Computed values

HISS gives Sc2CoPb (P4/mmm) (remark: doubtful) a net moment of 0.18 μB/atom.

DFT (r2SCAN) gives tetragonal HfVS4 (No. 82) (opposite spins on successive (101) layers) a net moment of 0.00 μB/atom.

DFT-LDA gives tetragonal Pd5MnSi (No. 123) a net moment of 0.56 μB/atom.

DFT (r2SCAN) gives tetragonal BaCuO2 (barium cuprate) (No. 129) (remark: doubtful) a net moment of 0.25 μB/atom.